{"formula": "pristine (-111) facet of m-HfO2", "case": "F atom (in F4Ta; bonded to Ta; one of 2 alike) of reacted TaF5 (split into F4Ta (on Hf and O) and F (on Hf)), adsorbed at an areal density of 0.76/nm²", "xc": "HSE06 ΔSCF on r2SCAN+rVV10 geometries", "remark": "its lab check passed, but had no case like this; other products may be lower", "binding energy Eb of the fluorine 1s level with respect to the vacuum level of the surface without adsorbates (calibrated to one measured line) [eV]": 689.96}
{"formula": "hexagonal La2O3 with a bare (0001) surface", "case": "F atom (bonded to 4 La of the surface) of reacted MoF6 (split into F5MoO (with O from the slab, on La) and F (on La)), adsorbed at an areal density of 0.83/nm²", "xc": "PBEsol ΔSCF on r2SCAN+rVV10 geometries", "remark": "its lab check passed, but had no case like this; other products may be lower; a little less sure, as it converged slowly", "binding energy Eb of the fluorine 1s level with respect to the vacuum level of the surface without adsorbates (calibrated to one measured line) [eV]": 689.18}